CrRbCl3 (C2/c) | r2SCAN+U+rVV10 | magnetic moment 0.00 Bohr magnetons per atom
perovskite PdSrH3 | r²SCAN | ħω_p 5.64 eV | Fermi-surface rms average of vF 10.3 ×10⁵ m/s | ρ0 × λ 15.9 ×10⁻¹⁶ Ω m²
GaRh2BaAs (I4mm) | r²SCAN | (ρλ)_max (worst transport axis) 34.5 ×10⁻¹⁶ Ω m²
ordered Cs0.5Li0.5MgCl3 (C2/c) | r2SCAN+rVV10 | E_hull 126 meV atom⁻¹ | crystal binding energy relative to isolated atoms 3.53 eV per atom | crystal density 2.18 g/cm3